{"formula": "Bi2Se2Te", "case": "sheet, two layers, turned 180°, Se over Bi", "xc": "LAK", "E_vac − E_CBM [eV]": 4.5}
{"formula": "MoSeTe", "case": "freestanding sheet, bilayer, 180° twist, Se on top of Mo", "xc": "PBE+D3(BJ)", "remark": "doubtful", "E_vac − E_CBM [eV]": 3.4}
{"formula": "InGaSe2", "case": "freestanding sheet, bilayer, 180° twist, Se above a hollow site", "xc": "PBE+D3", "remark": "doubtful", "E_vac − E_CBM [eV]": 4.8}
{"formula": "WS2 (tungsten disulfide)", "case": "freestanding sheet", "xc": "LDA", "E_vac − E_CBM [eV]": 4.0}
{"formula": "WSeTe", "case": "freestanding sheet, 2L, parallel, top-layer Se over bottom-layer W", "xc": "PBE+D3(BJ)", "remark": "doubtful", "E_vac − E_CBM [eV]": 3.2}
{"formula": "ZrS2 (zirconium disulfide)", "case": "freestanding sheet, 2L, parallel, top-layer S over bottom-layer Zr", "xc": "r2SCAN+rVV10", "E_vac − E_CBM [eV]": 5.5}
{"formula": "SnSiCS", "case": "freestanding sheet, two monolayers stacked with a 180° twist, tin above tin", "xc": "PBE+D3(BJ)", "remark": "doubtful", "E_vac − E_CBM [eV]": 3.7}
{"formula": "GaS (gallium(II) sulfide)", "case": "freestanding sheet, 2L, parallel, top-layer S over bottom-layer Ga", "xc": "HSE06@PBE", "E_vac − E_CBM [eV]": 3.6}
{"formula": "GaSe (gallium selenide)", "case": "freestanding sheet", "xc": "vdW-DF-cx", "E_vac − E_CBM [eV]": 3.7}
{"formula": "WSSe", "case": "freestanding sheet, 2L, parallel, top-layer Se over bottom-layer S", "xc": "HSE06@PBE", "remark": "doubtful", "E_vac − E_CBM [eV]": 4.3}
{"formula": "Bi2SeTe2", "case": "freestanding sheet, 2L, parallel, top-layer Te over bottom-layer Bi", "xc": "PBE+D3(BJ)", "E_vac − E_CBM [eV]": 4.5}
{"formula": "Bi2S3 (bismuth sulfide)", "case": "freestanding sheet", "xc": "SCAN", "E_vac − E_CBM [eV]": 5.3}
{"formula": "HfSSe", "case": "freestanding sheet, 2L, parallel, top-layer S over bottom-layer Hf", "xc": "LDA", "remark": "doubtful", "E_vac − E_CBM [eV]": 5.5}
{"formula": "Ge2SbBiSe5", "case": "sheet, two layers, turned 180°, Se over a deeper Se", "xc": "rev-vdW-DF2", "remark": "doubtful", "E_vac − E_CBM [eV]": 4.9}
{"formula": "InSe (indium monoselenide)", "case": "freestanding sheet", "xc": "rev-vdW-DF2", "E_vac − E_CBM [eV]": 4.7}
{"formula": "VTe2", "case": "sheet", "xc": "rev-vdW-DF2", "E_vac − E_CBM [eV]": 5.1}
{"formula": "PtS2", "case": "sheet", "xc": "PBE+D3(BJ)", "E_vac − E_CBM [eV]": 4.5}
{"formula": "InTe (indium monotelluride)", "case": "freestanding sheet, bilayer, 180° twist, Te on top of In", "xc": "optB86b-vdW", "E_vac − E_CBM [eV]": 4.3}
{"formula": "WSe2 (tungsten diselenide)", "case": "freestanding sheet, bilayer, 180° twist, Se above a hollow site", "xc": "HSE06@PBE", "remark": "doubtful: the step to a band edge, which was taken from another method's bands, may not hold here", "E_vac − E_CBM [eV]": 3.3}
{"formula": "PbBr2", "case": "sheet, two layers, parallel, Br over a deeper Br", "xc": "rev-vdW-DF2", "E_vac − E_CBM [eV]": 4.5}
{"formula": "PbI2", "case": "sheet", "xc": "SCAN", "E_vac − E_CBM [eV]": 3.8}
{"formula": "HfSTe", "case": "freestanding sheet", "xc": "LDA", "E_vac − E_CBM [eV]": 5.5}
{"formula": "SnS2 (tin disulfide)", "case": "freestanding sheet, two monolayers stacked with a 180° twist, sulfur above sulfur", "xc": "LDA", "E_vac − E_CBM [eV]": 5.6}
{"formula": "BiSbSTe2", "case": "freestanding sheet", "xc": "HSE06@PBE", "remark": "doubtful", "E_vac − E_CBM [eV]": 4.1}
{"formula": "CdI2 (cadmium iodide)", "case": "freestanding sheet, bilayer, one layer rotated by 180°, I over deeper-lying I", "xc": "HSE06@PBE", "E_vac − E_CBM [eV]": 3.7}
{"formula": "Ga2TeSe", "case": "freestanding sheet", "xc": "LDA+SOC", "remark": "doubtful", "E_vac − E_CBM [eV]": 4.5}
{"formula": "SnSe2 (tin diselenide)", "case": "freestanding sheet", "xc": "PBE+D3(BJ)", "E_vac − E_CBM [eV]": 5.2}
{"formula": "BP (boron phosphide)", "case": "freestanding sheet", "xc": "LDA", "E_vac − E_CBM [eV]": 4.5}
{"formula": "GaTe (gallium telluride)", "case": "freestanding sheet, bilayer, parallel stacking, Te over Te", "xc": "LDA", "E_vac − E_CBM [eV]": 4.3}
{"formula": "ScSbTe3", "case": "freestanding sheet", "xc": "HSE06", "remark": "doubtful", "E_vac − E_CBM [eV]": 3.4}
{"formula": "InGaS2", "case": "freestanding sheet", "xc": "SCAN", "remark": "doubtful", "E_vac − E_CBM [eV]": 4.1}
{"formula": "BeSiCS", "case": "freestanding sheet, 2L, parallel, top-layer S over bottom-layer Be", "xc": "PBEsol+D3(BJ)", "remark": "doubtful", "E_vac − E_CBM [eV]": 4.5}